{"compound": "B3 beryllium selenide", "system": "Si_{Be} defect, 1 in 27", "method": "GGA-PBEsol", "ΔE_sub [eV]": 3.93}
{"compound": "AlZr3C2 MAX phase", "system": "Cr_{Al} defect, 1 in 6", "method": "GGA-PBEsol", "ΔE_sub [eV]": 2.63}
{"compound": "Co3ZrB2", "space_group": "R-3m", "system": "Ti_{Zr} defect (site 1 of 2), 1 in 6", "method": "r2SCAN+rVV10+SOC", "ΔE_sub [eV]": 0.20}
{"compound": "Mg12AuIn3", "space_group": "P4/mmm", "system": "Cd substituting for In (site 1 of 2), 1 in 6", "method": "HSE", "ΔE_sub [eV]": 0.22}